r²SCAN-L predicts that rhombohedral Co$_2$PdSn$_4$ (#166) has an E$_{form}$ of -0.10 eV per atom.
PBEsol+U predicts that rhombohedral Cd$_5$S$_4$Se (#160) has an average volume per atom of 25.5 Å^3/atom.